DFT results

r2SCAN+rVV10//rev-vdW-DF2 predicts that the reaction Ni(CH3CH(CH3)NC(CH3)NC(CH3)CH3)* → Ni* + CH3CH(CH3)NC(CH3)NC(CH3)CH3* on Ni-terminated δ-Ni2Si(100) (axes b < a < c) (remark: the same calculation in rev-vdW-DF2 missed its lab check) has a barrier height from the adsorbed reactant to the transition state of 0.33 eV.
HSE06-D3(BJ) predicts that the band of the bend of NH bonded to two Si (the lower in wavenumber of 2 such; one mode per cell) at the reacting site before the step N-H* + SiMe3Cl → N-SiMe2Cl* + CH4 on β-Si3N4(0001) with 6.0 NH2 and 6.0 NH per nm² (1.5 nm² cell) (remark: such values missed their lab check in r2SCAN+rVV10; less sure, as it couples to atoms that were held) has a band position (harmonic approximation) of 784 cm-1.
RPBE//rev-vdW-DF2 gives the CH$_{2}$CHCCHCHCHC/Rh(111) adsorption system (remark: the same calculation in rev-vdW-DF2 missed its lab check) a formation energy referenced to gas-phase CH$_{4}$ and H$_{2}$ of 8.51 eV.
r2SCAN-D4//PBE0-D3(BJ) predicts that the gas-phase reaction Pt(CO)3(PMe3) → Pt(CO)3 + PMe3 (remark: not checked against measurements) has a bond strength as the dissociation enthalpy at T = 298 K of 121.5 kJ/mol.
HSE06 on r2SCAN geometries gives ZnO:Br (P63mc, [Br] = 2.6×10²¹ cm⁻³, 6.25% of O sites) (periodically repeated neutral dopants, lattice constants fixed at the undoped r2SCAN values, no SOC) (remark: this method missed its lab check) a computed dopant-induced band-gap change ΔE$_{g}$ between host-derived band edges of -0.253 eV.
r2SCAN ΔSCF on r2SCAN+rVV10 geometries gives a C atom (in C8H21HfO4; bonded to 3 H and C; C-C 1.52 Å; one of 2 alike) of reacted Hf(OEt)4 (turned into C8H21HfO4 (with H from the slab, on O)) on α-cristobalite SiO$_{2}$(101) slab with single (Q3) silanols at a coverage of 4.9 nm⁻² (coverage = 0.61/nm2) (remark: its lab check passed, but had no case like this; other products may be lower) a C 1s binding energy (referenced to the vacuum level of the adsorbate-free surface, calibrated to one measured line) of 289.75 eV.
transition-state theory on rev-vdW-DF2//r2SCAN+rVV10 gives the reaction triazole → C2H2N3* + H* (by N-H scission; triazole = 1,2,4-triazole) on clean ruthenium (0001) surface (supercell area 1.01 nm², p$_{gas}$ = 10 Pa) (remark: this method missed its lab check on sticking probabilities; with estimated vibrations) a log10 of the site-normalized net reaction rate in s⁻¹ at 150 °C, with competing channels neglected of 4.5, a log10 of the site-normalized net reaction rate in s⁻¹ at 250 °C, with competing channels neglected of 4.4, a log10 of the site-normalized net reaction rate in s⁻¹ at 350 °C, with competing channels neglected of 4.4 and a log10 of the site-normalized net reaction rate in s⁻¹ at 450 °C, with competing channels neglected of 4.4.
rev-vdW-DF2 gives (benzene)(1,3-cyclohexadiene)ruthenium adsorbed on TiN(111), with a full layer of O in the places of the next N (adsorbed as the whole molecule, 1.08 per square nanometre) (remark: not checked against measurements; an idealized termination; a bond of the surface opens) an E$_{slab}$+ads − E$_{slab}$ − E$_{ads}$,free of -0.66 eV.
binary-encounter-Bethe (BEB) theory on Hartree-Fock orbitals with an ωB97M-V threshold gives gaseous SiMe3(NMe2) (name: (dimethylamino)trimethylsilane (DMATMS)) (remark: not checked against measurements) a total electron impact ionisation cross-section at 70 eV of 19.7 Å², a total electron impact ionisation cross-section at 100 eV of 19.1 Å², a total electron impact ionisation cross-section at 200 eV of 15.0 Å², a total electron impact ionisation cross-section at 500 eV of 8.72 Å² and a total electron impact ionisation cross-section at 1000 eV of 5.26 Å².
HSE06 on r2SCAN geometries predicts that an H atom (neighbours Zn at 1.82 Å (which has 3 O), In at 1.95 Å (4 O), In at 2.17 Å (5 O); nearest O at 2.73 and 2.76 Å) at an O vacancy holding two H (charge +1; as two H on metals; the missing O was bonded to 2 In and 2 Zn; nearest metals Zn at 1.9 Å, In at 2.1 Å, In at 2.3 Å, Zn at 3.0 Å and Zn at 3.4 Å) in a-In-Zn-O (cation ratio In:Zn = 1:2) (remark: a learned potential made the glass; this form is never the stable one in HSE06) has an A$_{iso}$(¹H) of 20.3 MHz, a ¹H HFCC (smallest-magnitude principal component) of 17.0 MHz, a ¹H A-tensor principal value (middle by absolute value) of 17.9 MHz and a principal hyperfine parameter A$_{ii}$ of ¹H (largest in magnitude) of 25.9 MHz.
r2SCAN+rVV10 predicts that the etch step *WOCl + *Cl → WOCl2(g) (the W is an adatom, and takes Cl from the terrace) on W(110) with its terrace covered by 0.9 Cl per nm² (surface area of 1.13 nm² per cell) (remark: not checked against measurements; a higher saddle may lie on the way; a lower path may exist; the open-shell product is less sure) has an overall barrier including desorption (largest rise from any state to a later one) of 6.39 eV.
rev-vdW-DF2 gives Be on B's site in free-standing monolayer h-BN (remark: depends on the cell's size; not checked against measurements) a formation energy when neutral (from hcp Be and α-B) of 3.23 eV.
RPBE predicts that Au$_{3}$Cd (space group Pm$\bar{3}$m, #221) has an a of 4.247 Å.
HSE06 on r2SCAN geometries predicts that a Zn atom (bonded to 4 O; 3.28 Å from the defect) at an O vacancy (charge 0; the missing O was bonded to 2 Ga and 1 Zn; nearest metals Ga at 1.4 Å, Ga at 1.6 Å, Zn at 1.7 Å, Zn at 3.3 Å and Zn at 3.4 Å) in amorphous Ga-Zn oxide (Ga:Zn = 1:5) (remark: such values missed their lab check; a learned potential made the glass) has a ⁶⁷Zn quadrupolar coupling constant C_Q of 22.7 MHz.
LAK + Boltzmann transport with a constant mean free path predicts that Li$_{2}$Pd$_{3}$B (space group P4$_{3}$32, #212) (r²SCAN geometry) (remark: not checked against measurements) has a relative resistivity change in a transverse magnetic field (orbital effect, averaged over three axes, B times mean free path of 100 T nm) of 3.2 %, a relative resistivity change in a transverse magnetic field (orbital effect, averaged over three axes, B times mean free path of 1000 T nm) of 110 %, a longitudinal orbital magnetoresistance Δρ/ρ at Bℓ = 100 T nm, averaged over three axes of 1.2 % and a longitudinal orbital magnetoresistance Δρ/ρ at Bℓ = 1000 T nm, averaged over three axes of 17 %.
r2SCAN molecular dynamics gives a recoiling As atom in GaAs (space group F-43m) (bonded to 4 Ga, 144-atom cell at 0 K, kicked along [0.32 -0.48 1], 26° from pointing at a bonded neighbour, on a line that passes 1.1 Å from the Ga atom 2.2 Å ahead, one trajectory after a recoil of 17.2 eV) a final number of arsenic vacancies (V_As) of 0.00, a final number of gallium vacancies (V_Ga) of 1, a residual misplaced atom count (interstitial, shifted or anti-site) of 1, a number of same-species replacements of 0.00 and a final distance of the primary recoil atom from its original lattice site of 0.2 Å.
LC-ωPBE-D3(BJ)/SMD//B3LYP-D4 predicts that Si–O scission by 2 HF(aq) in the Si(OH)$_{3}$-OSi(OH)$_{3}$ cluster representing SiO$_{2}$ (extra explicit H2O: 3, etchant: 1 mol/L, preassociated, mechanism: associative) (remark: this method missed its lab check; the change with temperature is unreliable) has a common logarithm of the transition-state theory (TST) rate per bond per second with 1 molar pre-associated etchant at 80 °C of 2.7.
ωB97M-V/SMD//B3LYP-D4 gives the aqueous cleavage of the Si-O bond of Si(OH)3-OGa(OH)2(H2O) (a cluster model of a silicate of Ga) by HF with H3O⁺ (3 further explicit waters, etchant at 1 mol/L, its parts already together, associative path) (remark: this method missed its lab check; includes the metal's uptake of water; the metal may hold too few waters; forms with a further bridge, which can be much lower, were left out) an electronic energy of the pre-reaction complex with respect to the separated reactants of -99.8 kJ/mol, an electronic energy of TS1 (Si–F bond formation and H transfer) relative to the separated reactants of -60.9 kJ/mol, an electronic energy of the first intermediate (adduct) relative to the separated reactants of -77.1 kJ/mol, a ΔE$_{elec}$ of transition state TS2 (2-fold H transfer) vs. separated reactants of -68.7 kJ/mol, an INT2 (adduct) electronic energy relative to infinitely separated reactants of -90.5 kJ/mol and a ΔE$_{el}$ for separated reactants → TS3 (2 H transferred) of -65.3 kJ/mol.
HSE06 gives Pca21-phase Hf$_{0.5}$Zr$_{0.5}$O$_{2}$ doped with 6.25% La and 3.12% Ti (cation-site basis) and containing 1.56% compensating O vacancies (O-site basis) (stress-free, Zr$_{15}$Hf$_{14}$La$_{2}$TiO$_{63}$ SQS supercell, one configuration) (remark: not checked against measurements) a one third of the trace of the optical dielectric tensor of 4.55.
DD-PBE0 on r2SCAN+rVV10 geometries gives rutile TiO$_{2}$ codoped with 2 In_Ti and 2 Sb_Ti per 8 f.u. (most stable ordering identified (C2/m), optimized at zero stress) (remark: not checked against measurements) a computed E$_{gap}$ of 3.45 eV.
ωB97M-V//ωB97X-D3(BJ) predicts that gaseous HfCl2(OH) (name: dichloro(hydroxo)hafnium) has a Hf 5d character of the orbital vacated on vertical ionization of 59 %, a Hf 6s character of the orbital vacated on vertical ionization of 34 %, a fraction of the vertically ionized orbital outside the occupied free-atom shells of 7 % and an RMS radius of the vertically ionized orbital of 1.6 Å.
r2SCAN+rVV10 predicts that the reaction Si-N + HCl → Si-Cl + H-N of one molecule with one Si-N bond in amorphous SiOCN (hydrogen content 11 at.%, cell composition Si$_{40}$O$_{40}$N$_{18}$C$_{10}$H$_{14}$) (for the bond with the lowest-lying transition state identified) (remark: barely checked against measurements; the glass is a bond-switching model; probably about 0.2 eV too low, to judge by coupled cluster on molecules; the attacked bond doesn't fully break) has an E$_{TS}$ − E(lowest state of the molecule beside the bond) of 0.07 eV.
r²SCAN gives C54 TiSi$_{2}$ with W substituted on Ti sites at the (131) twin boundary (substituting on the most open Ti site, one solute atom per 0.73 nm², with a the shortest axis and c the longest) (remark: not checked against measurements) a bulk-to-segregation-site energy difference for the solute, substitutional in bulk TiSi$_{2}$ as reference (negative = exothermic segregation) of 0.54 eV.
r2SCAN + T-matrix predicts that a zinc dopant on an aluminum site in alpha-Al$_{2}$O$_{3}$ (in the q = -1 charge state) (remark: not checked against measurements; the defect's scattering is probably a little low; a weak resonance can come from the cell's size) has a phonon-scattering resonance frequency f$_{res}$ of 4.5 THz.